Calculated properties

Crystal, Symmetry, Functional, E_form [eV atom⁻¹]
hexagonal LuPt₅, "P6/mmm, No. 191", r2SCAN, -0.7